Computed values

HSE06 run on h-boron nitride, Be substituting for B complexed with C substituting for B, at the measured lattice, charge -1, spin 1/2, about Cs symmetry, nucleus: Be with 3 N at 1.55 to 1.56 Å, part of the defect, 2.53 Å from the atom with the most spin finished: isotropic hyperfine coupling constant for ⁹Be = -0.16 MHz, dipolar hyperfine coupling constant T of ⁹Be (A∥ = a_iso + 2T) = -0.23 MHz, beryllium-9 nuclear quadrupole coupling constant (NQCC) = 2.38 MHz, EFG asymmetry (Vxx − Vyy)/Vzz = 0.13, spin density integrated over the atom's Voronoi cell = 0.012 electrons, Np↑ − Np↓ in the atom's PAW sphere = 0.004 electrons